DFT results

## free-OH-terminated a-SiO2, reconstructed, then dosed with HCl at 2.8 nm⁻², recoil ejection of H2O from the surface, 1.45 nm² cell at 0 K, H2O (no covalent bonds to the surface, O 0.83 Å under the highest atom) kicked as a whole along the outward normal
RPBE on r2SCAN geometries results
remark: not checked against measurements; a learned potential made the glass
single-point removal energy of neutral H2O with no geometry optimization: 0.59 eV

## (001)-stacked superlattice of perovskite-structured BaTiO3 and BaZrO3, 2 and 2 cation planes in turn, stress-free, space group Pnc2, pseudocubic axes a ≤ b
PBEsol on r2SCAN+rVV10 geometries results
remark: this method missed its lab check
optical dielectric constant along the a axis: 5.10
clamped-ion permittivity along the b axis: 5.10
cc component of the high-frequency dielectric tensor ε∞: 5.37

## single Ge adatom on unpassivated W-terminated WC(0001)
r2SCAN+rVV10 results
nearest-neighbor W distance at the saddle point of the minimum-barrier hop: 2.51 Å
vertical distance above the clean surface's outermost atom at the saddle of the minimum-barrier hop: 2.08 Å
Bader charge at the transition state of the lowest-barrier hop: -0.30 e
absolute Hirshfeld spin moment of the adatom at the saddle point of the easiest hop: 0.28 μ_B

## the reaction TiI2* → TiI* + I* on Si/Ti-terminated Ti5Si3(0001)
harmonic transition-state theory on RPBE//rev-vdW-DF2 results
log10 k_fwd (s⁻¹) at 200 °C: 11.4
log10 k_fwd (s⁻¹) at 300 °C: 11.6
log10 k_fwd (s⁻¹) at 400 °C: 11.7

## hydroxylated α-Al2O3(0001), with 15.3 bridging OH per nm², band of the symmetric C-H stretch of CH2 bonded to C and Si (one mode per cell) at the reacting site after the step O-H* + Si(nPr)Cl3 → O-Si(nPr)Cl2* + HCl, 1.4 nm² cell
DFT (PBEsol) results
remark: such values missed their lab check in r2SCAN+rVV10; the product may have lower forms
harmonic frequency: 2949 cm⁻¹

## Si3H8 on the Si-terminated IrSi(011) surface (axes b < a < c) with a precoverage of 7.6 Cl per nm², cell cross-section 1.57 nm^2
RPBE//rev-vdW-DF2 results
remark: the same calculation in rev-vdW-DF2 missed its lab check on clean surfaces
adsorption energy ΔE_ads (exothermic negative): 0.21 eV

## diamond cubic Si, substitutional carbon atom next to a substitutional sulfur atom, spin magnetic moments of 1 and 0 μB in charge states +1 and 0, respectively
hybrid DFT (HSE06) results
mass-weighted lattice relaxation ΔQ between the +1 and 0 charge states: 0.83 amu^½ Å
largest single-atom relaxation between charge states +1 and 0: 0.06 Å

## zinc- and titanium-codoped wurtzite AlN, with 16.7% and 16.7% of cation sites occupied, respectively, (0001) film, in-plane biaxial strain +1%, a single quasi-random Al32Zn8Ti8N48 configuration, best (lowest) unconstrained path found for reversing P in 48 f.u.
r2SCAN+rVV10 results
volume per cation at the transition state: 22.14 Å³
c/a ratio at the transition state: 1.568
calculated band gap (at the transition state): 1.1 eV

## F monomer on Ru(10-10)
DFT (PBEsol) results
remark: the same calculation in r2SCAN+rVV10 missed its lab check on barriers
ΔE_hop, easy direction: 0.114 eV
hopping diffusion barrier along the second easiest direction: 0.628 eV

## Ag (Fm-3m, #225), fully relaxed (111)[-1-12] shear deformation
DFT (r2SCAN) results
remark: this method missed its lab check; in r2SCAN an instability sets in before the peak
theoretical shear strength at the first true-stress peak: 4.59 GPa
ideal-strength-to-shear-modulus ratio: 0.251

## first intermediate in the aqueous cleavage of the In-O bond of In(OH)2(H2O)-OIn(OH)2(H2O) (a cluster model of In2O3) by acetic acid, 3 further explicit waters, etchant at 1 mol/L, a path on which the metal first binds the new group; at this point: with the bond whole and a new group other than water on the metal
B3LYP-D4/C-PCM results
indium–oxygen separation along the bond to the leaving group: 2.197 Å

## clean Rh(111), Cl atom (bonded to P, and to Rh of the surface) of intact adsorbed PCl3, adsorbed at an areal density of 1.01/nm²
r2SCAN ΔSCF on r2SCAN+rVV10 geometries results
remark: its lab check passed, but had no case like this; at best metastable, as a reacted form is lower
Cl 2p3/2 BE (vs. EF, one-point calibration to experiment): 199.15 eV